Computed values

We ran DFT-r2SCAN on orthorhombic IrNi2 (Immm) and found that its degree of current spin polarization (negative when minority-spin dominated) is 25 %, its minimum directional plasma frequency is 4.57 eV, its largest principal plasma frequency is 6.74 eV, its ρλ figure of merit is 7.9 10⁻¹⁶ Ω m², its best-axis resistivity scaling figure of merit ρ0 × λ is 5.1 10⁻¹⁶ Ω m² and its ρλ along the worst axis is 12.0 10⁻¹⁶ Ω m².